1. excess carbon atom in a-Ru37Ta37N26, in one cell, at the most stable site, with nearby atoms Ru 2.04, Ta 2.15, Ru 2.17, Ta 2.18, Ta 2.20, Ta 2.29 Å away: r²SCAN (remark: a learned potential made the glass) Bader charge of C -1.49 e, rough partial volume of C 4.4 Å³, largest displacement of a host atom (one of Ta) 0.16 Å
2. bare Ti(0001) slab, surface Ti atom (bonded to 9 Ti, and to C and O of the adsorbate; level with the adsorbate-free surface's top heavy atom; one of 3 alike) beside the adsorbed product of the step CoCp(CO)2 → Co(C5H5)(CO)* + CO*, at a coverage of 0.84/nm²: r2SCAN ΔSCF on r2SCAN+rVV10 geometries (remark: its lab check passed, but had no case like this; the product may have lower forms) core-level Ti 2p3/2 binding energy (from the Fermi level, calibrated to one measured line) 453.77 eV, core-level Ti 2p3/2 binding-energy shift (relative to the substrate's own line) 0.04 eV, initial-state part of the Ti 2p3/2 shift (relative to the substrate's own line) 0.12 eV, final-state (screening) part of the Ti 2p3/2 shift (relative to the substrate's own line) -0.08 eV
3. bare molybdenum (110) substrate, band of the antisymmetric C-H stretch of CH3 bonded to N (2 modes per cell) at the reacting site after the step NMe2* → NMe* + CH3* (earlier: NMe2 is adsorbed alone), 1.1 nm² supercell: r2SCAN+rVV10 (remark: not checked against measurements; the product may have lower forms) infrared intensity (per cell, field normal to the surface) 0.0 km/mol
4. hydroxylated m-HfO2(001) with 7.6 bridging OH/nm², band of the bend of OH bonded to two Hf (the 2nd highest in wavenumber of 4 such; one mode per cell) at the reacting site after the step O-H* + HfCl4 → O-HfCl3* + HCl, 1.1 nm² supercell: GGA-PBEsol (remark: such values missed their lab check in r2SCAN+rVV10; the product may have lower forms) harmonic wavenumber 1042 cm-1
5. c-boron nitride, vanadium dopant on a boron site, charge -1, spin 3/2, about C3v symmetry, nucleus: N with 3 B at 1.50 Å and 1 V at 1.85 Å, 1.85 Å from the atom with the most spin: r2SCAN on HSE06 geometries (remark: in a test radical the isotropic part was over 25% off the all-electron value) isotropic ¹⁴N hyperfine coupling a -1.04 MHz, axial ¹⁴N hyperfine coupling b (A∥ = a + 2b) 0.69 MHz
6. (2×1)-reconstructed Ge(100) surface with one Ge–OH and one Ge–H per dimer, all Ge–OH on the same side of the row, C atom (in C2H5Zn; bonded to 3 H and C) of the adsorbed product of the step O-H* + ZnEt2 → O-ZnEt* + C2H6, at a coverage of 0.78/nm²: PBEsol ΔSCF on r2SCAN+rVV10 geometries (remark: its lab check passed, but had no case like this; the product may have lower forms) core-level C 1s binding energy (from the vacuum level of the adsorbate-free surface, calibrated to one measured line) 289.43 eV
7. Re-doped InGaZnO4 (R3m, 11.1% of Zn sites substituted, 1.4×10²¹ cm⁻³), crystal with Ga and Zn on separate layers, periodic array of neutral dopants, at the pristine r2SCAN lattice, dopant site point group 1, spin-orbit coupling not included: r²SCAN (remark: not checked against measurements; another form is close in energy, and other methods may prefer it) shift of the valence band edge on doping (aligned at the host's cores) -0.136 eV, spectral weight kept by the valence band edge 68 %, share of the valence band edge on Re 0.9 %, spin splitting of the valence band edge (minority minus majority) 0.048 eV
8. SnSSe/HfSe2 heterobilayer (SnSSe on top, ordered S-Sn-Se from the bottom) under interlayer sliding from AbC AcB to AbC BaC stacking, site letters run upward, cations lowercase and anions uppercase, layers constrained to equal in-plane lattice constants: optB86b-vdW (remark: not checked against measurements; rough, as the gap is nearly or fully closed; sensitive to the choice of valence shells) interlayer binding energy (in AbC AcB stacking) 20.78 meV/Å², sliding barrier (out of AbC AcB stacking) 19.74 meV per unit cell, sliding barrier per area (out of AbC AcB stacking) 1.630 meV/Å², sliding barrier (out of AbC BaC stacking) 11.76 meV per unit cell, peak interlayer shear stress (out of AbC AcB stacking) 364 MPa
9. dissociation of adsorbed N2H4 into 2 adsorbed NH2 on Rh(111) at a Cp precoverage of 1.9 nm⁻², 1.57 nm² surface supercell: RPBE//rev-vdW-DF2 (remark: the clean surface's cell may differ in width) energy of the transition state less that on the clean surface, both relative to the gas 0.51 eV
10. hydroxylated α-cristobalite SiO2(101) (4.9 OH/nm², single silanols), etch step H(g) → H (on the site's own Si), with the surface's Si-C parted (the first reaction of H• near the Si-O back bond of (*CH2)2(*O)SiF; CH2 in place of two of the site's O neighbours), 1.63 nm² supercell: transition-state theory on RPBE//r2SCAN+rVV10 (remark: r2SCAN+rVV10 missed its lab check on barriers; another bond may react more easily; semilocal DFT tends to lower or remove radicals' barriers) log10 of the rate of crossing the barrier in s⁻¹ (from the gas at 1 Torr, per free site, 25 °C) -8.6, log10 of the rate of crossing the barrier in s⁻¹ (from the gas at 1 Torr, per free site, 250 °C) -2.9, log10 of the rate of crossing the barrier in s⁻¹ (from the gas at 1 Torr, per free site, 600 °C) 0.2
11. amorphous In-Ga-Zn-O (In:Ga:Zn = 4:1:1), O atom (neighbours Ga at 1.85 Å (which has 4 O), In at 2.10 Å (4 O), In at 2.49 Å (6 O)), undefected host, quenched structure no. 7, broadening width 1 eV, energies corrected to reproduce the experimental peak in ZnO: LAK with a full core hole on r2SCAN geometries (remark: such values missed their lab check; a learned potential made the glass) onset of the O K-edge absorption (where the cross-section reaches 0.25 Mb) 531.47 eV, centroid of the O K-edge absorption (over 528 to 548 eV) 538.10 eV, peak energy of the O K-edge absorption (1st of 3 peaks) 533.2 eV, peak energy of the O K-edge absorption (2nd of 3 peaks) 540.6 eV, peak energy of the O K-edge absorption (3rd of 3 peaks) 543.9 eV
12. zircon-type ZrSiO4, complex of a lanthanum dopant on a zirconium site and an yttrium dopant on a zirconium site, minimum-energy configuration at every charge state: HSEsol (remark: not checked against measurements) relaxation volume (charge 0) 25.0 Å³
13. bixbyite indium oxide (Ia-3), complex of a molybdenum dopant on an indium site and a silicon dopant on an indium site, charge +2, spin 1, on the In site with 6 O at a mean 2.19 Å and the In site with 6 O at a mean 2.19 Å, about C1 symmetry, nucleus: In with 6 O at 2.11 to 2.35 Å, 3.42 Å from the atom with the most spin: DD-PBE0 on HSE06 geometries (remark: the isotropic part lacks core polarization) isotropic ¹¹⁵In hyperfine coupling a 78.1 MHz, axial ¹¹⁵In hyperfine coupling b (A∥ = a + 2b) 1.66 MHz
14. HfSi2 (hafnium disilicide) (Cmcm), (110) facet, C49 structure, axes c < a < b, 17.7 Å slab, cut between atomic planes 0.70 Å apart, with Si outermost on both sides, reconstructed in a cell of 3.64 × 15.05 Å: r²SCAN (remark: r2SCAN probably overstates the clean faces' magnetism; may depend on the slab's thickness; the slab may have begun to change phase, so it may depend on the thickness) work function (the lower of its 2 distinct values) 4.6 eV, work function (the higher of its 2 distinct values) 5.2 eV
15. second activated complex formed as F⁻ breaks the Ge–O bond of Ge(OH)3-OGe(OH)3 (a cluster mimicking GeO2) in aqueous solution, 4 further explicit waters, etchant at 1 mol/L, associative path; at this point: H transfer: ωB97M-V/SMD//B3LYP-D4 Ge-O Wiberg bond order (bond to the leaving group) 0.49, intrinsic atomic orbital charge on the central Ge 1.76 e, intrinsic atomic orbital charge on the leaving O -0.88 e
16. NiSi(010) (clean surface, Pnma indexing, b = shortest axis), C atom (bonded to H, O and 2 C) of intact adsorbed AlMe2(OiPr), at a coverage of 0.44/nm²: PBEsol ΔSCF on r2SCAN+rVV10 geometries (remark: not checked against measurements; the thin slab distorts; the surface is metastable, as it has a lower form; at best metastable, as a reacted form is lower) core-level C 1s binding-energy shift (relative to C bonded to H, O and 2 C in gaseous AlMe2(OiPr), after adding the adsorbate-free surface's work function) -0.54 eV
17. AlAs (F-43m), Be on Al's site at the As core of the perfect 60° dislocation, Burgers vector 1/2⟨110⟩, line along ⟨110⟩, glide plane (111), core structure: glide set, with a 5/7 ring and a single period, one defect per 16.1 Å of line: r²SCAN (remark: not checked against measurements; includes the potential of a charged line, which depends on the cell) transition level above the bulk valence band (+1/-1, at the core) 0.92 eV
18. the aqueous conversion of [Sn(C6H4O2)(OH)]⁻ (trigonal pyramidal, singlet, ligand bound by 2 phenolic O) to [Sn(C6H4O2)(OH)(H2O)]⁻ (seesaw, singlet, ligand bound by 2 phenolic O), balanced by liquid water; ligand, in any protonation state: catecholate: ωB97M-V/SMD//B3LYP-D4 with 12 explicit outer waters and a learned potential's vibrations (remark: not checked against measurements; unsure by about 10 kJ/mol) standard Gibbs energy change at 25 °C 19.0 kJ/mol
19. ordered Hf0.5Zr0.5O2 (Pc), complex of a carbon dopant on an oxygen site and a silicon dopant on a hafnium site, polar orthorhombic phase, Hf and Zr in alternate (001) planes, charge +1, spin 1/2, on the O site with 2 Hf and 1 Zr at a mean 2.11 Å, about C1 symmetry, nucleus: Zr with 7 O at 2.02 to 2.87 Å and 1 C at 2.45 Å, 2.45 Å from the atom with the most spin: DD-PBE0 on HSE06 geometries (remark: the isotropic part lacks core polarization) axial ⁹¹Zr hyperfine coupling b (A∥ = a + 2b) 0.74 MHz
20. a Se vacancy with added H near the interface of amorphous Al2O3 on monolayer WSe2, 1.6 Å into the monolayer WSe2 from interface 1: HSE06+D3(BJ) (remark: one site in one model; this method missed its lab check) isotropic W-183 hyperfine coupling of the atom with the most spin (charge state -2) -43.1 MHz
21. gaseous RuO2F, name: fluorodioxoruthenium: binary-encounter-Bethe (BEB) theory on G0W0 levels//ωB97X-D3(BJ) (remark: not checked against measurements) peak total electron-impact ionization cross section 8.71 Å², electron energy at the peak of the ionization cross section 100 eV
22. amorphous In-Ga-Zn oxide (In:Ga:Zn = 2:1:1), Zn atom (bonded to 5 O; 3.92 Å from the defect) at an O vacancy holding one H (charge -1; as H on metal; the missing O was bonded to 1 Ga and 2 Zn; nearest metals Zn at 1.6 Å, Ga at 1.6 Å, Zn at 2.6 Å, Zn at 2.7 Å and Zn at 3.4 Å): LAK on r2SCAN geometries (remark: such values missed their lab check; a learned potential made the glass; it may ionize in a larger cell; metals trap two of the electrons, and in HSE06 such forms are almost never as stable as charge +1) quadrupole coupling C_Q of ⁶⁷Zn -25.1 MHz
23. diamond C(111):H surface (one H per top-layer C), band of the antisymmetric C-H stretch of CH3 bonded to N (the lower in wavenumber of 2 such; 6 modes per cell) at the reacting site after the step C-H* + Hf(NMe2)4 → C-Hf(NMe2)3* + HNMe2, 0.9 nm² supercell: r2SCAN+rVV10 (remark: not checked against measurements; the product may have lower forms) infrared intensity (per cell, field normal to the surface) 160 km/mol
24. the intermediate in the aqueous oxidation of the Si-Si bond of Si(SiH3)F2-SiH3 (a cluster model of silicon) by H2O2, 4 further explicit waters, etchant at 1 mol/L, multistep oxidation; at this point: adduct: ωB97M-V/SMD//B3LYP-D4 Si-Si Wiberg bond order (bond to the leaving group) 0.90, intrinsic atomic orbital charge on the central Si 1.17 e, intrinsic atomic orbital charge on the leaving Si 0.31 e, Si-O Wiberg bond order (new bond) 0.48